crystal	symmetry	theory	K0 [GPa]
La2 Pt1 Se1	R-3m	PET-OMAD-S (machine-learned potential)	72
H6 Li1 Na1 O12 Si4	Cc	MACE-MPA-0 (machine-learned potential)	39
Hg3 Mg1 O2 S2	C2	MACE-MPA-0+D3(BJ) (machine-learned potential)	68
C1 Sc1 Se1 Y1	P63mc	DFT-PBEsol	113
La2Ir2Pt4Zn	C2/m	PET-OMAD-S (machine-learned potential)	153
Mg4 Se1 Te3	Amm2	DFT-r2SCAN	40
YGa4	Imma	DFT-PBEsol	76
Al1 Ga2 N2 P1	P63mc	DFT-HSE06	143
Cd1 Cl2 O1 Pb1	P21/c	SevenNet-0 (machine-learned potential)	22
YNpH4	P4/mmm	DFT (LDA)	91
Cl1 I2 Li3	Imm2	DFT-PBEsol	19
Co6BSnPb	F-43m	DFT-PBEsol	196
Hf3Ti2NbCoSb2	Amm2	DFT-r2SCAN	139
Au2 In1 Sn1	Pmmn	PET-OMAD-S (machine-learned potential)	84
Cs2 Ga2 O1 P2	C2/m	SevenNet-l3i5 (machine-learned potential)	19
Al1 In2 N1 P2	Imm2	MACE-MPA-0 (machine-learned potential)	87
La2Cu4As3P	Amm2	MACE-MPA-0 (machine-learned potential)	84
W2 Zr1	P63/mmc	DFT-r2SCAN	221
Lu2 O5 Zr1	Cmcm	SevenNet-l3i5 (machine-learned potential)	150
In5GeSe3S	Cm	PET-OMat-S (machine-learned potential)	41
MnFe3Co	Cmmm	DFT-PBEsol	231
Na2 O4 Pd1 Zn1	P2/m	MACE-MPA-0 (machine-learned potential)	85
In4 Pt1 Sc5	P4/mmm	PET-OMat-S (machine-learned potential)	73
ScTe4	P4/mcc	PET-MAD-S 1.6 (machine-learned potential)	28